Computed values

rutile TiO2 (space group P4_2/mnm), copper dopant on a titanium site, total magnetic moment 3 μB for q = 0 and 2 μB for q = -1; DD-r2SCAN + one-dimensional multiphonon theory with HSE06 coupling (remark: the same atoms are lower as another defect; depends on the cell's size; the host also self-traps holes; from an extrapolated curve; other routes probably dominate; such values missed their lab check badly, and real capture can be far faster); σp (direct multiphonon, 300 K, q = -1) 2.5e-15 cm²